DFT-PBEsol run on fluorine diffusion along the Σ11 (113)[1-10] symmetric tilt grain boundary in face-centered cubic rhodium (remark: the same calculation in r2SCAN missed its lab check) finished: Arrhenius activation energy for diffusion along [1-10], including any point-defect formation term = 1.60 eV, Arrhenius activation energy for diffusion along [33-2], including any point-defect formation term = 2.27 eV, activation energy in the easiest direction minus the bulk value = -0.87 eV, minimum Q_gb plus segregation energy, relative to lattice diffusion = -1.66 eV